Calculated properties

VCo5 (100) surface (space group Cmmm), film thickness 8.7 Å; vdW-DF-cx (remark: doubtful); near-Fermi-level density of states (DOS, window half-width ≈ 0.2 eV) 1.366 states/eV per atom; spin polarization ratio near the Fermi energy -53.29 %; largest local spin magnetic moment μ_spin 1.550 Bohr magnetons
PdNiGe (space group P-62m), (10-10) surface, 5.4 Å film; DFT-r2SCAN; γ_surf 1.6 J/m^2
Zr3CoAl3Sn2 (10-10) surface (space group P-62m), film thickness 6.0 Å; DFT-HSE06; work function φ 3.7 eV
Cu2ZnO3 (space group Pmmn); DFT-r2SCAN; E_form -0.9 eV atom⁻¹